With r2SCAN+rVV10, we obtain for BaSrPdCu (R3m, no. 160) a wavelength (dip in reflectance) of 480 nm and a reflectance (dip in reflectance) of 36 %. Calculations on Y4Ge3 (I-43d) with r²SCAN yield a wavelength (dip in reflectance) of 420 nm and a reflectance (dip in reflectance) of 36 %. Calculations on SrIr2Sn2 (I4/mmm, no. 139) with r²SCAN yield a wavelength (dip in reflectance) of 480 nm and a reflectance (dip in reflectance) of 39 %. With r²SCAN, we obtain for Ce2Ru2Pb (Cmmm, no. 65) a wavelength (dip in reflectance) of 500 nm and a reflectance (dip in reflectance) of 54 %. Calculations on Ba3Rh4Ga4 (I-43m) with r²SCAN yield a wavelength (dip in reflectance) of 520 nm and a reflectance (dip in reflectance) of 37 %. With r²SCAN, we obtain for CsCl-type PuRu a wavelength (dip in reflectance) of 490 nm and a reflectance (dip in reflectance) of 52 %. With r²SCAN, we obtain for SrAg3In2 (P6_3/mmc, no. 194) a wavelength (dip in reflectance) of 480 nm and a reflectance (dip in reflectance) of 59 %. Calculations on In2Se (Cmcm) with r2SCAN+rVV10 yield a wavelength (dip in reflectance) of 450 nm and a reflectance (dip in reflectance) of 52 %.